DFT results

Q: What does MS-B86bl give for GeTaTi2 (#225) (fixed Ti2TaSn cell)?
A: The density of states within about 0.2 eV of the Fermi level is 0.801 states/eV per atom and the mean Fermi velocity is 3.176 10⁵ m/s.

Task: estimate the PET-OMat-S (machine-learned potential) result for CN4Ti2V3 (#187).
Answer: volume 9.2 Å³ per atom

Q: What does PBEsol give for Al3Ni2 (#71) (under biaxial strain of +2% in the (100) plane)?
A: The lowest optical phonon at the zone centre (negative if imaginary) is 78.94 cm⁻¹.

Q: What does PET-OMat-S (machine-learned potential) give for AuPdZn (#8) (under biaxial strain of -0.75% in the (001) plane)?
A: The energy relative to the unstrained cell is 1.009 meV/atom and the mean in-plane stress, positive in tension is -1.340 GPa.

Q: What does HSE06 give for Cd2Mg2S3Se (#5)?
A: The density is 3.744 g/cm³, the mean distance to the nearest neighbour is 2.491 Å, the lattice constant a is 13.04 Å, the lattice constant b is 5.836 Å, the lattice constant c is 5.836 Å and the β of the conventional cell is 116.4 °.

Task: estimate the r2SCAN result for CsLi2RbS4Zn2 (#5).
Answer: electron effective mass 0.31 electron masses

Q: What does HSE06 give for PtAu2Zn (P4mm)?
A: The calculated band gap is 0.00 eV.

Task: estimate the PBEsol result for AlIn2N4Sc (#166) (under biaxial strain of +3.6% in the (0001) plane).
Answer: strain normal to the (0001) plane -1.717 %

Q: What does r2SCAN+D3(BJ) give for F6LiTa (#12)?
A: The calculated band gap is 6.98 eV.

Q: What does rVV10 give for CuO2SSi (#26) (at a pressure of 2 GPa) (remark: without LO-TO splitting)?
A: The highest zone-center phonon is 908 cm⁻¹.

Task: estimate the r2SCAN result for MoTi3 (#71).
Answer: volume 16.6 Å³ per atom

Task: estimate the SOGGA11 result for Ni2PdSn (#123).
Answer: volume 14.8 Å³ per atom

Task: estimate the PBEsol result for CN2Zn (#122) (at a pressure of 6 GPa).
Answer: lowest optical phonon at the zone centre (negative if imaginary) 45.57 cm⁻¹

Q: What does vdW-DF-cx give for Al4As3GaP2 (#44) (remark: doubtful: it includes the strain energy of another functional's geometry)?
A: The formation energy is -0.47 eV per atom.

Q: What does LDA give for MoP (#187) (under biaxial strain of -3% in the (11-20) plane)?
A: The density of states within about 0.2 eV of the Fermi level is 0.397 states/eV per atom, the mean Fermi velocity is 6.142 10⁵ m/s, the energy relative to the unstrained cell is 40.45 meV/atom and the mean in-plane stress, positive in tension is -15.57 GPa.

Q: What does PBEsol give for CoNbRuSi2 (#119)?
A: The elastic constant C33 is 353.6 GPa, the elastic constant C44 is 76.39 GPa, the Poisson's ratio (Hill average) is 0.322, the longitudinal speed of sound in a polycrystal is 6.700 km/s, the transverse speed of sound in a polycrystal is 3.435 km/s and the elastic Debye temperature is 479.4 K.

Task: estimate the optB88-vdW result for MgRhZr2 (#99) (+1% uniaxial deformation along [110]).
Answer: density of states within about 0.2 eV of the Fermi level 0.514 states/eV per atom, mean Fermi velocity 3.966 10⁵ m/s, energy relative to the unstrained cell 0.704 meV/atom and uniaxial stress, positive in tension 1.169 GPa

Task: estimate the r2SCAN+D3(BJ) result for PSe2 (C2).
Answer: mean distance from the Se site to its 2 nearest neighbours 2.314 Å

Task: estimate the mBEEF result for Ti4IrPd (P4/mmm).
Answer: formation energy -0.64 eV per atom

Q: What does PET-OMAD-S (machine-learned potential) give for Al9HfNbW (#42)?
A: The lowest optical phonon at the zone centre (negative if imaginary) is 66.12 cm⁻¹.

Task: estimate the LAK result for L12 Fe3Ga (Pm-3m) (+2% biaxial strain in the (001) plane, other dimensions held).
Answer: magnetic moment 2.02 μB per atom

Task: estimate the SevenNet-l3i5+D3(BJ) (machine-learned potential) result for half-Heusler BiHfRh.
Answer: lowest optical phonon at the zone centre (negative if imaginary) 137.4 cm⁻¹

Q: What does r2SCAN give for BiCoS (#31) (+2.25% biaxial (010) strain at constant perpendicular cell length) (remark: without LO-TO splitting)?
A: The highest zone-center phonon is 295 cm⁻¹.

Q: What does BEEF-vdW give for Bi2CaO6Pd (#146)?
A: The electron effective mass is 1.14 electron masses.